| Formula | Space group | System | Functional | Remark | Result |
|---|---|---|---|---|---|
| intermetallic WPt₅ | P6̄2m | - | DFT (PBEsol) | - | density of states within about 0.2 eV of the Fermi energy 1.080 states/eV per atom |
| intermetallic Mg₃Hf₄Zr₂ | P1̄ | at a pressure of 1 GPa | SG4 | - | density of states within about 0.2 eV of the Fermi energy 0.578 states/eV per atom |
| intermetallic Mo₂Ru | I4/mmm | - | rMS-RPBEl | - | density of states within about 0.2 eV of the Fermi energy 1.152 states/eV per atom; average band velocity magnitude at E_F 4.395 10⁵ m/s |
| tantalum molybdenum carbide (Ta₃MoC₄) | Pmmm | - | SOGGA | - | density of states within about 0.2 eV of the Fermi energy 0.384 states/eV per atom |
| intermetallic MgPd₂ | Fd3̄m | - | DFT (PBEsol) | doubtful | density of states within about 0.2 eV of the Fermi energy 0.573 states/eV per atom |
| rock-salt scandium phosphide | - | - | DFT (PBEsol) | - | density of states within about 0.2 eV of the Fermi energy 0.132 states/eV per atom |
| intermetallic MgScIrRh | F4̄3m | - | WC | - | density of states within about 0.2 eV of the Fermi energy 0.427 states/eV per atom; average band velocity magnitude at E_F 7.438 10⁵ m/s |
| ZrTiGeSi₃ | C2 | - | DFT (PBEsol) | - | density of states within about 0.2 eV of the Fermi energy 0.348 states/eV per atom; arithmetic mean of the Voigt and Reuss shear moduli 100.8 GPa; VRH-averaged elastic modulus E 243.5 GPa; free-carrier plasma energy averaged over all directions 5.190 eV; product of resistivity and electron mean free path, averaged over directions 12.76 10⁻¹⁶ Ω m²; ν_H 0.208 |
| NbSi₄C₅ | Imm2 | - | DFT (PBEsol) | - | density of states within about 0.2 eV of the Fermi energy 0.215 states/eV per atom |
| ScZn2NiB | P4/mmm | - | HSE06 hybrid DFT | - | density of states within about 0.2 eV of the Fermi energy 0.262 states/eV per atom |
| barium ruthenium arsenide (BaRuAs) | P4/nmm | - | DFT-LDA | - | density of states within about 0.2 eV of the Fermi energy 0.676 states/eV per atom |
| zirconium nitride | P6̄2m | - | HSE06 hybrid DFT | - | density of states within about 0.2 eV of the Fermi energy 0.517 states/eV per atom |
| Gd₂Ni₂GeSi | P6̄m2 | - | r2SCAN meta-GGA | - | density of states within about 0.2 eV of the Fermi energy 0.958 states/eV per atom; spin polarization ratio near the Fermi energy -14.41 %; arithmetic mean of the Voigt and Reuss shear moduli 35.29 GPa; VRH-averaged elastic modulus E 95.02 GPa; elastic stiffness c11 172.0 GPa; elastic stiffness c12 99.67 GPa |
| gallium germanide (GaGe₅) | P6̄m2 | - | OFR2 | - | density of states within about 0.2 eV of the Fermi energy 0.458 states/eV per atom |
| titanium gallium germanide (Ti₂GaGe₃) | Amm2 | (001)-plane biaxial strain: +2.4%, cell clamped out of plane | HSEsol | doubtful: the k-mesh, or the interpolation on it, may be too coarse | density of states within about 0.2 eV of the Fermi energy 0.253 states/eV per atom |
| intermetallic Be₂Ti | P6/mmm | - | MS-B86bl | - | density of states within about 0.2 eV of the Fermi energy 0.631 states/eV per atom; average band velocity magnitude at E_F 3.860 10⁵ m/s |